Calculated properties

* CaMnF$_{6}$ (C2/m), (100) facet, slab thickness = 3.9 Å: HSEsol (remark: doubtful: it includes the strain energy of another functional's geometry) surface energy 0.38 J/m²